Computed values

non-crystalline SiO2 with 4.1 surface OH groups per square nanometer, reaction Ru(tmm)(CO)3 → Ru(tmm)(CO)2* + CO (Ru(tmm)(CO)3 = tricarbonyl(trimethylenemethane)ruthenium) at a full inhibitor layer of 1,2,4-triazole (bound by triazole + OH* → C2H2N3* + H2O; 3.4 per nm²), less one molecule per cell,, supercell area 1.45 nm², p_gas = 10 Pa by transition-state theory on ωB97M-V//r2SCAN+rVV10 (remark: not checked against measurements; one patch of a glass that a learned potential made; the slab has a lower form; with estimated vibrations) -> common logarithm of the net per-site reaction rate in s⁻¹ at 150 °C, competition from other reactions ignored -15.0, common logarithm of the net per-site reaction rate in s⁻¹ at 250 °C, competition from other reactions ignored -12.5, common logarithm of the net per-site reaction rate in s⁻¹ at 350 °C, competition from other reactions ignored -10.7
Cu (111), bare, reaction Zr(NMe2)4 → C8H23N4Zr* + H* (by C-H scission; Zr(NMe2)4 = tetrakis(dimethylamido)zirconium) at a full inhibitor layer of butanethiol (bound by BuSH → C4H9S* + ½ H2; 6.1 per nm²), supercell area 1.48 nm², p_gas = 10 Pa by transition-state theory on optB88-vdW//r2SCAN+rVV10 (remark: not checked against measurements; a surface atom is drawn up, over an unknown barrier; from a constrained structure, not a true saddle; the final products' energy is unknown; with estimated vibrations) -> common logarithm of the net per-site reaction rate in s⁻¹ at 150 °C, competition from other reactions ignored -31.3, common logarithm of the net per-site reaction rate in s⁻¹ at 250 °C, competition from other reactions ignored -26.2, common logarithm of the net per-site reaction rate in s⁻¹ at 350 °C, competition from other reactions ignored -22.7
Ru (0001), bare, reaction Hf(NO3)4 → HfN4O12* (with its ring open) at a full inhibitor layer of bis(dimethylamino)dimethylsilane (bound by SiMe2(NMe2)2 → SiC6H17N2* + ½ H2; 1.9 per nm²), less one molecule per cell,, supercell area 1.57 nm², p_gas = 10 Pa by transition-state theory on optB88-vdW//r2SCAN+rVV10 (remark: not checked against measurements; an upper limit; other bonds change too; with estimated vibrations) -> common logarithm of the net per-site reaction rate in s⁻¹ at 150 °C, competition from other reactions ignored 4.1, common logarithm of the net per-site reaction rate in s⁻¹ at 250 °C, competition from other reactions ignored 4.0, common logarithm of the net per-site reaction rate in s⁻¹ at 350 °C, competition from other reactions ignored 4.0
bare TiN(100), reaction BuSH → SBu* + H* (by S-H scission, with the H going to the surface's N; BuSH = butanethiol), 1.16 nm² cell, gas at 10 Pa by transition-state theory on optB88-vdW//r2SCAN+rVV10 (remark: r2SCAN+rVV10 missed its lab check on sticking probabilities; the product can fall back, so it assumes a further step that takes 1 s; with estimated vibrations) -> common logarithm of the net per-site reaction rate in s⁻¹ at 150 °C, competition from other reactions ignored -2.1, common logarithm of the net per-site reaction rate in s⁻¹ at 250 °C, competition from other reactions ignored -4.3, common logarithm of the net per-site reaction rate in s⁻¹ at 350 °C, competition from other reactions ignored -5.7, common logarithm of the net per-site reaction rate in s⁻¹ at 450 °C, competition from other reactions ignored -6.8
Si3N4 (amorphous, 4.3 F and 4.3 NH per nm² of surface), reaction RuO4 → RuO4* (in which the surface's N-Si bond parts), supercell area 1.16 nm², p_gas = 10 Pa by transition-state theory on HSE06-D3(BJ)//r2SCAN+rVV10 (remark: r2SCAN+rVV10 missed its lab check on sticking probabilities; its edge-sharing tetrahedra may be unusually reactive; its electronic state is in doubt; one patch of a glass that a learned potential made; the product can fall back, so it assumes a further step that takes 1 s; the slab has a lower form; with estimated vibrations) -> common logarithm of the net per-site reaction rate in s⁻¹ at 150 °C, competition from other reactions ignored -11.2, common logarithm of the net per-site reaction rate in s⁻¹ at 250 °C, competition from other reactions ignored -9.1, common logarithm of the net per-site reaction rate in s⁻¹ at 350 °C, competition from other reactions ignored -8.4, common logarithm of the net per-site reaction rate in s⁻¹ at 450 °C, competition from other reactions ignored -9.0
Mo (110), bare, reaction HfCp(OMe)3 → Hf(OMe)3* + C5H5* (HfCp(OMe)3 = (cyclopentadienyl)trimethoxohafnium), supercell area 1.12 nm², p_gas = 10 Pa by transition-state theory on optB88-vdW//r2SCAN+rVV10 (remark: r2SCAN+rVV10 missed its lab check on sticking probabilities; crowded by its periodic images; from a constrained structure, not a true saddle; the product can fall back, so it assumes a further step that takes 1 s; with estimated vibrations) -> common logarithm of the net per-site reaction rate in s⁻¹ at 150 °C, competition from other reactions ignored 2.1, common logarithm of the net per-site reaction rate in s⁻¹ at 250 °C, competition from other reactions ignored 2.7, common logarithm of the net per-site reaction rate in s⁻¹ at 350 °C, competition from other reactions ignored 2.2, common logarithm of the net per-site reaction rate in s⁻¹ at 450 °C, competition from other reactions ignored 1.8
non-crystalline Al2O3 with 7.2 surface OH groups per square nanometer, reaction OH* + AcOH → OAc* + H2O (AcOH = acetic acid), supercell area 1.11 nm², p_gas = 10 Pa by transition-state theory on rev-vdW-DF2//r2SCAN+rVV10 (remark: this method missed its lab check on sticking probabilities; includes a surface proton's move; one patch of a glass that a learned potential made; other bonds change too; the slab has a lower form; with estimated vibrations) -> common logarithm of the net per-site reaction rate in s⁻¹ at 150 °C, competition from other reactions ignored 4.5, common logarithm of the net per-site reaction rate in s⁻¹ at 250 °C, competition from other reactions ignored 4.5, common logarithm of the net per-site reaction rate in s⁻¹ at 350 °C, competition from other reactions ignored 4.3, common logarithm of the net per-site reaction rate in s⁻¹ at 450 °C, competition from other reactions ignored 4.0
W (110), bare, reaction Hf(NMe2)4 → Hf(NMe2)3* + NMe2* (Hf(NMe2)4 = tetrakis(dimethylamido)hafnium) at a full inhibitor layer of p-toluidine (bound by toluidine → C7H8N* + ½ H2; 2.0 per nm²), supercell area 1.48 nm², p_gas = 10 Pa by transition-state theory on rev-vdW-DF2//r2SCAN+rVV10 (remark: not checked against measurements; a by-product's leaving isn't counted; an unconfirmed saddle; other bonds change too; the inhibitors move aside, over an unknown barrier; with estimated vibrations) -> common logarithm of the net per-site reaction rate in s⁻¹ at 150 °C, competition from other reactions ignored -24.6, common logarithm of the net per-site reaction rate in s⁻¹ at 250 °C, competition from other reactions ignored -21.3, common logarithm of the net per-site reaction rate in s⁻¹ at 350 °C, competition from other reactions ignored -19.0
non-crystalline HfO2 with 6.7 surface OH groups per square nanometer, reaction [I]* + HfCp(NMe2)3 → NMe2* + [I]Hf(C5H5)(NMe2)2 (HfCp(NMe2)3 = (cyclopentadienyl)tris(dimethylamido)hafnium) at a full inhibitor layer of iodoethane (bound by EtI → C2H5* + I*; 1.7 per nm²), supercell area 1.19 nm², p_gas = 10 Pa by transition-state theory on rev-vdW-DF2//r2SCAN+rVV10 (remark: not checked against measurements; from a constrained structure, not a true saddle; one patch of a glass that a learned potential made; other bonds change too; with estimated vibrations) -> common logarithm of the net per-site reaction rate in s⁻¹ at 150 °C, competition from other reactions ignored -12.3, common logarithm of the net per-site reaction rate in s⁻¹ at 250 °C, competition from other reactions ignored -11.3, common logarithm of the net per-site reaction rate in s⁻¹ at 350 °C, competition from other reactions ignored -10.6
amorphous Ta2O5 with 4.7 OH per nm², reaction C5H7O2* + H2O → Hacac + OH* at a full inhibitor layer of acetylacetone (enol) (bound by Hacac + OH* → C5H7O2* + H2O; 3.1 per nm²), 1.27 nm² cell, gas at 10 Pa by transition-state theory on r2SCAN+rVV10 (remark: this method missed its lab check on layers' densities and losses; one patch of a glass that a learned potential made; the loss may only thin the layer; the slab has a lower form; the top comes before the co-reactant splits; with estimated vibrations) -> common logarithm of the net per-site reaction rate in s⁻¹ at 150 °C, competition from other reactions ignored -3.9, common logarithm of the net per-site reaction rate in s⁻¹ at 250 °C, competition from other reactions ignored -1.7, common logarithm of the net per-site reaction rate in s⁻¹ at 350 °C, competition from other reactions ignored -0.2, common logarithm of the net per-site reaction rate in s⁻¹ at 450 °C, competition from other reactions ignored 0.7
W native oxide, modeled as a-WO3 with 4.1 OH/nm², reaction MoCl5 → MoCl4* + Cl* at a full inhibitor layer of butylphosphonic acid (bound by BuPO3H2 + OH* → PC4H10O3* + H2O; 1.4 per nm²), less one molecule per cell,, supercell area 1.46 nm², p_gas = 10 Pa by transition-state theory on HSE06-D3(BJ)//r2SCAN+rVV10 (remark: not checked against measurements; an unconfirmed saddle; one patch of a glass that a learned potential made; the product can fall back, so it assumes a further step that takes 1 s; with estimated vibrations) -> common logarithm of the net per-site reaction rate in s⁻¹ at 250 °C, competition from other reactions ignored -4.2, common logarithm of the net per-site reaction rate in s⁻¹ at 400 °C, competition from other reactions ignored -6.2, common logarithm of the net per-site reaction rate in s⁻¹ at 550 °C, competition from other reactions ignored -7.5
amorphous TiO2 with 4.1 OH per nm², reaction [C4H9S]* + MoO2Cl2 → Cl* + [C4H9S]MoO2Cl at a full inhibitor layer of butanethiol (bound by BuSH + OH* → C4H9S* + H2O; 2.7 per nm²), 1.46 nm² cell, gas at 10 Pa by transition-state theory on rev-vdW-DF2//r2SCAN+rVV10 (remark: not checked against measurements; in the adsorbed product the ligand only bridges to the surface; no saddle was found; one patch of a glass that a learned potential made; the products lie above the transition state; with estimated vibrations) -> common logarithm of the net per-site reaction rate in s⁻¹ at 250 °C, competition from other reactions ignored 4.2, common logarithm of the net per-site reaction rate in s⁻¹ at 400 °C, competition from other reactions ignored 4.1, common logarithm of the net per-site reaction rate in s⁻¹ at 550 °C, competition from other reactions ignored 4.1